DFT results

At the r2SCAN level, hexagonal Ca3BiBO3 (No. 194) shows a total magnetic moment per atom of 0.00 μB/atom. At the r²SCAN+rVV10 level, monoclinic Sr3Bi3Ge3(OH)2Se9F (No. 12) shows a total magnetic moment per atom of 0.00 μB/atom. According to r2SCAN, orthorhombic LiB4 (No. 65) has a total magnetic moment per atom of 0.00 μB/atom. According to r²SCAN+U, monoclinic Ca4LaV3O13 (No. 11) has a total magnetic moment per atom of 0.00 μB/atom. At the r2SCAN level, Ta8Si4BiSb3 (I422) shows a total magnetic moment per atom of 0.00 μB/atom. At the r2SCAN level, cubic Y2MgAl (No. 225) shows a total magnetic moment per atom of 0.00 μB/atom. At the r2SCAN level, rhombohedral Ti3H (No. 166) shows a total magnetic moment per atom of 0.00 μB/atom. According to r²SCAN+rVV10, tetragonal KIrSb (No. 129) has a total magnetic moment per atom of 0.00 μB/atom. At the r²SCAN+rVV10 level, ternary skutterudite Rh2Ge3Se3 (R-3) shows a total magnetic moment per atom of 0.00 μB/atom. At the r2SCAN level, monoclinic Sc4Ta2C5 (No. 10) (remark: the magnetic order is undecided) shows a total magnetic moment per atom of 0.04 μB/atom. At the r²SCAN+rVV10 level, Ti6C5N2 (P-3m1) shows a total magnetic moment per atom of 0.00 μB/atom. At the r2SCAN level, monoclinic Hf6Ag2Hg4N3 (No. 12) shows a total magnetic moment per atom of 0.00 μB/atom.